DFT results

When a Pb contact to AlSb(001) is calculated with r2SCAN, the interface energy is 0.454 J/m². We ran r2SCAN on AlCa3Si3 (space group Imm2) (partner: Ru(0001), face: (1 0 0)) and found that its work of adhesion to Ru(0001) by r2SCAN is 2.74 J/m², its wetting ratio with Ru(0001) by r2SCAN is 0.486 and its energy of the interface with Ru(0001) by r2SCAN is 1.08 J/m². When Pnma Ru2Si(010) on Fm-3m Cu(100) is calculated with r²SCAN+rVV10, the work of separation is 3.93 J/m², the shortest distance across is 2.50 Å and the contact potential is 0.322 eV. We ran r²SCAN+rVV10 with HSE06 band edges on Fm-3m NaCl(100)/F-43m InSb(110) and found that its valence offset (film less substrate) is -3.00 eV and its conduction offset (film less substrate) is 3.59 eV.